r2SCAN meta-GGA gives Mg hopping between interstitial positions in molybdenum monophosphide (MoP) (space group P-6m2, #187) (remark: not checked against measurements) a migration barrier (within the (001) plane) of 1.08 eV, a migration barrier (in all three dimensions) of 1.61 eV and a solution energy at the highest saddle (against bulk Mg) of 6.91 eV.